PBEsol run on V₈Mo (I4/mmm), (101)-oriented surface, 11.3 Å film finished: surface formation energy = 2.9 J/m²
MACE-MPA-0 (machine-learned potential) run on TiCoAl₂ (R3m), (112̄0)-oriented surface, 4.3 Å film finished: surface formation energy = 1.5 J/m²
LDA (VWN) run on L21 ScCu₂Al, (110)-oriented surface, 4.3 Å film (remark: doubtful: it includes the strain energy of another functional's geometry) finished: surface formation energy = 1.7 J/m²
r2SCAN run on HfTi₃Bi₂P₂ (P3m1), (112̄0)-oriented surface, 7.3 Å film finished: surface formation energy = 1.4 J/m²
HSE06 run on RhNi₃ (I4/mmm), (100)-oriented surface, 7.1 Å film (remark: doubtful: it includes the strain energy of another functional's geometry) finished: surface formation energy = 1.7 J/m²
HSE06 run on BaAu₂GaAl (I4̄m2), (100)-oriented surface, 6.7 Å film (remark: doubtful: it includes the strain energy of another functional's geometry) finished: surface formation energy = 0.8 J/m²
PBEsol run on In₄GaAs₂Sb₃ (I4̄m2), (100)-oriented surface, 6.7 Å film finished: surface formation energy = 0.5 J/m²
PET-OMat-S (machine-learned potential) run on beta-Co₂As₂O₇, (110)-oriented surface, 14.9 Å film (remark: doubtful: the cells may differ in a second way, such as a distortion that only some of them made, so their differences needn't come from the stated change) finished: surface formation energy = 0.4 J/m²
LDA run on Sc₅Ru₄In (P4/mmm), (110)-oriented surface, 4.5 Å film (remark: doubtful: it includes the strain energy of another functional's geometry) finished: surface formation energy = 2.0 J/m²
HSE06 run on PbSnSe2 (R-3m), (11-20) surface, 8.5 Å film (remark: doubtful: it includes the strain energy of another functional's geometry) finished: surface formation energy = 0.2 J/m²
r2SCAN run on Ir₃Zn (Imm2), (100)-oriented surface, 6.8 Å film (remark: doubtful: it includes the strain energy of another functional's geometry) finished: surface formation energy = 2.7 J/m²
r2SCAN+rVV10 run on La₃Co (Pnma), (001)-oriented surface, 16.2 Å film finished: surface formation energy = 1.0 J/m²
PBEsol run on Au₅Zn₂ (C2/c), (110)-oriented surface, 9.1 Å film finished: surface formation energy = 1.1 J/m²
SevenNet-l3i5 (machine-learned potential) run on TaPd₃ (P6₃/mmc), (101̄1)-oriented surface, 13.2 Å film finished: surface formation energy = 1.5 J/m²
MEAM (force field) run on TiNiAl₂ (Cmcm), (001)-oriented surface, 9.4 Å film finished: surface formation energy = 1.9 J/m²
r2SCAN run on Pb3CdSSe3 (Cm), (010) surface, 6.3 Å film finished: surface formation energy = 0.4 J/m²